formula	symmetry	method	remark	formation energy per atom [eV per atom]	lab value
Ge2AsPSe2	P-1	rVV10	-	-0.08	-
CaMgRb2I6	Pm	r2SCAN+rVV10	-	-1.82	-
Hf3TiRh4As4	P-43m	r2SCAN+rVV10	-	-1.05	-
LiNaHgF6	P312	HSE06 hybrid DFT	-	-1.61	-
Mg2La2Cu2Si3Ge	C2	vdW-DF2	-	-0.40	-
Zr2NbIr2	Immm	PET-OMat-S (machine-learned potential)	-	-0.63	-
Mo2Pt3Ag3	Amm2	r2SCAN meta-GGA	-	0.24	-
NiSiP	F-43m	r2SCAN-L	-	-0.05	-
PbSi7C8	F-43m	PBEsol+D3(BJ)	doubtful: it includes the strain energy of another functional's geometry	0.04	-
WAlO4	C2/m	DFT (PBEsol)	-	-2.56	-
Na6TePo2	Immm	PET-MAD-S 1.6 (machine-learned potential)	-	-1.04	-
ordered Ga0.8Al0.2Sb	I-4	r2SCAN meta-GGA	-	-0.24	-
Cs4KRb3Te4	P-43m	MACE-MPA-0 (machine-learned potential)	-	-1.03	-
CaHfPt2Al	I-4m2	r2SCAN meta-GGA	-	-1.03	-
ScZrCuZn	P4mm	MACE-MPA-0 (machine-learned potential)	-	-0.25	-
Mg2Lu2Zr	I4/mmm	r2SCAN+SOC	-	-0.05	-
Zn2GeSiSb3P	P1	r2SCAN meta-GGA	-	-0.09	-
CrTiSi2C4	P3m1	MACE-MPA-0 (machine-learned potential)	-	0.00	-
CaPdO3	P6322	HSE06 hybrid DFT	doubtful: it includes the strain energy of another functional's geometry	-1.46	-
La3ScO	Pm-3m	mBEEF	doubtful: it includes the strain energy of another functional's geometry	-1.24	-
ordered Cd0.2Zn0.8Te	Imm2	r2SCAN meta-GGA	-	-0.56	-
Co10TiAl	Imm2	DFT-LDA	doubtful: it includes the strain energy of another functional's geometry	-0.11	-
SrYAu2Ga2	P-3m1	PET-OMat-S (machine-learned potential)	-	-0.76	-
Ba2Zn2O2SeTe	P3m1	optB88-vdW	doubtful: it includes the strain energy of another functional's geometry	-1.87	-
Ba2PdPtH8	C2/m	MS1	-	-0.55	-
Ca2RhPt3	R-3m	DFT (PBEsol)	-	-0.82	-
BaSrAg	I4mm	PET-MAD-S 1.6 (machine-learned potential)	-	-0.18	-
WZr4TiN6	P4mm	DFT (PBEsol)	-	-1.57	-
Hf2Al	P-62m	SOGGA	-	-0.20	-
Ga7P6Sb	R3m	SOGGA11	doubtful: it includes the strain energy of another functional's geometry	-0.28	-
MgNbNi2	P4/mmm	AM05	-	-0.14	-
AgGaSe2	P3m1	rev-vdW-DF2	-	-0.28	AgGaSe2 (I-42d): formation enthalpy -239.4 kJ/mol, or -0.6203 eV/atom (298 K, EMF)